Simulation summary

r2SCANh run on monoclinic LuScTa2O8 [P2, no. 3], +1.5% biaxial strain in the (100) plane finished: calculated minimum direct energy gap = 5.470 eV
PET-OMAD-S (machine-learned potential) run on triclinic Ti2Al3InN6 [P1, no. 1] finished: average volume per atom = 11.8 Å³ per atom
r2SCAN meta-GGA run on ilmenite-type LiNbO3, +1.8% shear strain between [1-100] and [0001] finished: E(ε) − E(0) = 0.246 meV per atom, tangential stress = 0.379 GPa
HSE06 hybrid DFT run on hexagonal Hf6CoSe2 [P-62m, no. 189] finished: DOS within ~0.2 eV of EF = 0.401 states/eV per atom